1. a free-standing (100) film of 6 cation layers cut from antipolar orthorhombic (Pbca) Hf0.5Zr0.5O2, indexed on a 10.0 × 5.2 × 5.1 Å cell, Hf and Zr in alternate planes, in-plane lattice relaxed, with areas as cut, bare: r2SCAN on r2SCAN+rVV10 geometries (remark: not checked against measurements) γ_surf (mean of both faces) 1.96 J/m^2, relative energy ΔE referenced to monoclinic P21/c bulk 582.4 meV per cation, relative energy of the parent bulk polymorph, referenced to bulk monoclinic P21/c 40.9 meV per cation, abs(E_vac(top face) − E_vac(bottom face)) 0.00 eV
2. one adsorbed Co atom on the bare (100) surface of MgO: transition-state theory on PBEsol (remark: the same calculation in r2SCAN+rVV10 missed its lab check on barriers; the prefactor is assumed, and may be tenfold off) hopping rate per path in the easiest direction at 25 °C 3700 s⁻¹, hopping rate per path in the easiest direction at 100 °C 330000 s⁻¹, hopping rate per path in the easiest direction at 250 °C 6e+07 s⁻¹, hopping rate per path in the easiest direction at 400 °C 1.1e+09 s⁻¹
3. the reaction CH2NH* → CHNH* + H* on Si-terminated C49-TiSi2(021) (axes a < c < b): harmonic transition-state theory on r2SCAN+rVV10//rev-vdW-DF2 (remark: the same calculation in rev-vdW-DF2 missed its lab check on barriers; the surface itself rearranges) 200 °C forward rate constant, log10(k/s⁻¹) 5.5, 300 °C forward rate constant, log10(k/s⁻¹) 6.8, 400 °C forward rate constant, log10(k/s⁻¹) 7.8
4. an isolated pair of neutral Cu and Cs atoms, lowest electronic state found, head-on collision, by centre-of-mass energy: scalar-relativistic CCSD(T) (remark: not checked against measurements) internuclear separation at closest approach for E = 1 eV 2.038 angstrom, internuclear separation at closest approach for E = 3 eV 1.877 angstrom, internuclear separation at closest approach for E = 10 eV 1.632 angstrom, internuclear separation at closest approach for E = 30 eV 1.381 angstrom, internuclear separation at closest approach for E = 100 eV 1.105 angstrom
5. w-AlN with 6.25% Ge and 2.08% compensating vacancies on the cation sublattice, stress-free, single Al44Ge3N48 special quasirandom structure, collective polarization reversal through the hexagonal-BN-like intermediate: r2SCAN+rVV10 (remark: not checked against measurements) switching barrier Eb 226.3 meV per formula unit, E_reversed − E_initial (dopants fixed in place) 1.7 meV per formula unit, Ps = ΔP/2 along the c axis 134.7 μC/cm²
6. the aqueous cleavage of the Si-O bond of Si(OSiH3)2(NH2)-OSiH3 (a cluster model of silicon oxynitride) by acid hydrolysis with H3O⁺, 3 further explicit waters, etchant at 1 mol/L, associative path: ωB97M-V/C-PCM//B3LYP-D4 (remark: this method missed its lab check) relative Gibbs energy of TS4 (Si-O bond breaking, 25 °C, separated reactants set to zero) 22.4 kJ/mol, relative free energy of the product complex (PC) at 25 °C, with the sum of the isolated reactants set to zero 7.6 kJ/mol
7. amorphous TiO2 surface with 4.1 OH groups per nm² after Ru(tmm)(CO)3 reacts with O-H* to form O-Ru(CO)3(tmm·H)*, reaction Ru(CO)3(tmm·H)* + H2 → RuH(CO)3(tmm·H)* + H* (with that H on an atom that held the fragment, and then RuC7H8O3 leaves to the gas), 1.46 nm² periodic slab, gas held at 10 Pa: transition-state theory on HSE06-D3(BJ)//r2SCAN+rVV10 (remark: not checked against measurements; a lower path may exist; one patch of a glass that a learned potential made) Arrhenius activation energy referenced to the adsorbed state at 250 °C 1.18 eV, log k (base 10, k in s⁻¹) for the surface reaction from the adsorbed state at 250 °C 0.7, log10(k_rev/s⁻¹) at 250 °C -2.0, log10 of the reaction probability at 250 °C -13.1
8. amorphous ternary oxide containing gallium and zinc in a mole ratio of 5 to 1, Ga atom (neighbours O at 1.84, 1.87 and 1.92 Å; nearest metal Ga at 2.98 Å; 1.61 Å from the defect) with the most spin in its sphere at an O vacancy (charge +1; the missing O was bonded to 2 Ga and 1 Zn; nearest metals Ga at 1.6 Å, Zn at 2.0 Å, Ga at 2.5 Å, Ga at 2.8 Å and Ga at 3.2 Å): HSE06 on r2SCAN geometries (remark: not checked against measurements; a learned potential made the glass; this method's Ga and In couplings were 30 to 70% too small in two measured radicals; the isotropic part lacks core polarization; this form is never the stable one in HSE06) ⁶⁹Ga isotropic hyperfine coupling constant 2982 MHz, smallest-magnitude principal value of the ⁶⁹Ga hyperfine tensor 2901 MHz, ⁶⁹Ga hyperfine coupling Ayy (intermediate-magnitude principal value) 2903 MHz, largest-magnitude principal value of the ⁶⁹Ga hyperfine tensor 3143 MHz
9. hydroxylated ZrO2(-111) in the monoclinic phase, with 4.5 bridging OH/nm², reaction MoCl5 → MoCl4* + Cl*, slab cell with a surface area of 1.33 nm²: r2SCAN+rVV10 (remark: this method missed its lab check on barriers; an unconfirmed saddle; other bonds change too; the saddle may be that of another motion) ETS − E(separated reactants) -2.94 eV
10. amorphous In-Ga-Zn oxide (In:Ga:Zn = 1:1:4), O atom (neighbours Zn at 1.91 Å (which has 4 O), Zn at 1.96 Å (4 O), In at 2.05 Å (3 O); 3.22 Å from the defect) at an O vacancy (charge +1; the missing O was bonded to 1 In and 2 Zn; nearest metals Zn at 1.8 Å, In at 1.9 Å, Zn at 1.9 Å, Zn at 2.9 Å and In at 3.0 Å): r2SCAN (remark: not checked against measurements; a learned potential made the glass; this form is never the stable one in HSE06) isotropic hyperfine interaction constant of the ¹⁷O nucleus -23.6 MHz, ¹⁷O HFC tensor principal value of least magnitude -6.4 MHz, principal value of A(¹⁷O) with the second-largest magnitude -7.0 MHz, principal ¹⁷O hyperfine coupling constant of largest magnitude -57.4 MHz
11. a-InGaZnO (In:Ga:Zn = 2:1:3), In atom (bonded to 5 O; to 6 O without the defect; 2.38 Å from the defect) at an O vacancy (charge +2; the missing O was bonded to 1 In and 2 Zn; nearest metals Zn at 2.2 Å, Zn at 2.3 Å, In at 2.4 Å, Zn at 3.1 Å and In at 3.1 Å): r2SCAN (remark: such values missed their lab check, which had only other elements; a learned potential made the glass) quadrupole coupling constant C_Q of ¹¹⁵In -322 MHz, EFG asymmetry parameter η 0.55
12. gas-phase dissociative ionization e⁻ + RuCp(CO)2 → RuCp(CO) + CO⁺ + 2 e⁻: PBE0-D3(BJ)//ωB97X-D3(BJ) (remark: not checked against measurements) 0 K thermochemical threshold energy 16.42 eV
13. Al1 Sc1 (Pm-3m), H_i migration, without tunneling correction: PBEsol + harmonic transition-state theory on rescaled r2SCAN geometries and vibrations (remark: not checked against measurements) log₁₀ D (D in m²/s) at 100 °C -10.4, log₁₀ D (D in m²/s) at 400 °C -8.4, log₁₀ D (D in m²/s) at 800 °C -7.6, Arrhenius activation energy Ea of diffusion at 400 °C 0.32 eV, log10 of the diffusion pre-exponential factor D0 (m²/s) at 400 °C -6.1
14. rutile SnO2(110) fluorinated to a coverage of 9.3 F atoms/nm², reaction Sn(HCOO)* + F* + HCOOH(g) → Sn(HCOO)2* + HF(g) at a top Sn atom (originally bonded to 5 O and 1 F), A = 1.29 nm² per surface cell: r2SCAN+rVV10 (remark: not checked against measurements; a state may be metastable; sensitive to the slab's thickness) ΔE of ligand uptake 0.73 eV
15. amorphous InGaZnO4 of low density (5.24 g/cm³), Zn atom (with a share of the trapped electrons; neighbours O at 2.00, 2.07 and 2.14 Å; nearest metal Ga at 2.55 Å; 1.75 Å from the defect) at an O vacancy (charge 0; the missing O was bonded to 1 Ga and 2 Zn; nearest metals Ga at 1.6 Å, Zn at 1.7 Å, Zn at 2.1 Å, Zn at 2.9 Å and Ga at 3.0 Å): r2SCAN (remark: not checked against measurements; a learned potential made the glass; includes a lasting rearrangement of the glass; with the core hole its sign may differ) Zn 1s binding energy shift in the initial-state approximation, relative to the Zn mean in the pristine film 0.67 eV, defect-induced initial-state shift in the Zn 1s binding energy of the same atom 0.57 eV
16. dimerized Si(100)-(2×1) slab bearing one OH per dimer along one side of the row and one H per dimer along the other, reaction OH* + aniline → NHPh* + H2O, 1.18 nm² periodic slab, gas held at 10 Pa: transition-state theory on rev-vdW-DF2//r2SCAN+rVV10 (remark: this method missed its lab check on sticking probabilities; with estimated vibrations) Arrhenius activation energy referenced to the adsorbed state at 250 °C 1.44 eV, log k (base 10, k in s⁻¹) for the surface reaction from the adsorbed state at 250 °C -1.8, log10(k_rev/s⁻¹) at 250 °C 2.7, log10 of the reaction probability at 250 °C -13.3
17. polar Pca2₁ phase of Hf0.5Zr0.5O2 with 12.5 cat.% Lu and compensating vacancies on 3.12% of O sites, zero external stress, single Hf14Zr14Lu4O62 SQS cell, concerted ferroelectric switching via tetragonal geometry: r2SCAN (remark: not checked against measurements) switching barrier Eb 29.0 meV per formula unit, E_reversed − E_initial (dopants fixed in place) 26.1 meV per formula unit, Ps = ΔP/2 along the c axis 36.9 μC/cm²
18. aluminum (Fm-3m), free-standing [100] nanowire (d = 0.55 nm), longitudinal transport at 300 K, 6 atoms per period: PBEsol on rescaled r2SCAN geometries (remark: not checked against measurements; partly reconstructed from the ideal cut) conductance in the ballistic limit (Fermi energy shifted by -0.2 eV) 5.00 G₀, conductance in the ballistic limit (Fermi energy shifted by -0.1 eV) 5.00 G₀, conductance in the ballistic limit (Fermi energy shifted by +0.1 eV) 5.64 G₀, conductance in the ballistic limit (Fermi energy shifted by +0.2 eV) 6.08 G₀
19. gas-phase dissociative ionization e⁻ + SeMe(vinyl) → SeMe + C2H3⁺ + 2 e⁻: ωB97M-V//ωB97X-D3(BJ) (remark: not checked against measurements) 0 K thermochemical threshold energy 11.53 eV
20. α-quartz silica, N interstitial (N_i), ground-state configuration in each charge state: HSE06 (remark: not checked against measurements) lowest eigenvalue of the elastic dipole tensor in charge state -1, with the Fermi level at the VBM (positive for lattice expansion) -11.7 eV, median eigenvalue of Pij for q = -1 and EF = Ev (positive = lattice expansion) 2.4 eV, highest principal component of the elastic dipole tensor, P_max (charge state -1, Fermi level at the valence band maximum, positive for expansion of the host) 3.1 eV
21. RuCl3(ads) on RuAl(100) with Al termination: r2SCAN+rVV10//rev-vdW-DF2 (remark: the same calculation in rev-vdW-DF2 missed its lab check; a bond is so stretched that an adsorbate may be little more than its pieces; some starts fell apart, so it may be short-lived) ΔE_ads (negative for stable adsorption) -5.59 eV, formation energy referenced to solid Ru and gas-phase HCl and H2 -3.24 eV
22. heavily doped GaAs (F-43m) with 3.7% substitution of As by C ([C] = 8.1×10²⁰ cm⁻³), periodically repeated neutral dopants, lattice constants fixed at the undoped r2SCAN values, no SOC: LAK on r2SCAN geometries (remark: the same calculation in HSE06 missed its lab check) calculated Eg(charged) − Eg(neutral) for the undoped host with as many holes in jellium 0.000 eV, blue shift of the absorption edge of the undoped host at the same hole concentration in jellium 0.453 eV, Drude effective mass of the pure host with as many valence-band holes on a homogeneous negative background 0.433 m0, unscreened ħω_p (undoped host, same hole concentration in jellium) 1.61 eV
23. bulk SiGe (F-43m) in which In substitutes for 6.25% of the Si (N_In = 1.5×10²¹ cm⁻³), ordered alloy, periodic dopants in charge state q = 0, undoped lattice parameters from r2SCAN, w/o SOC: r2SCAN (remark: the same calculation in HSE06 missed its lab check) calculated doped-minus-undoped band gap difference using the host-like band edges -0.161 eV
24. β-Si3N4(0001) with 6.0 NH2 and 6.0 NH per nm², O atom (in a molecule with no bond to the surface; bonded to H and C; donating an H bond to N) of intact adsorbed acetic acid, coverage 0.67 per nm²: r2SCAN ΔSCF on r2SCAN+rVV10 geometries (remark: its lab check passed, but had no case like this) O 1s XPS binding energy referred to the vacuum level of the surface before adsorption and calibrated to a single measured peak 536.78 eV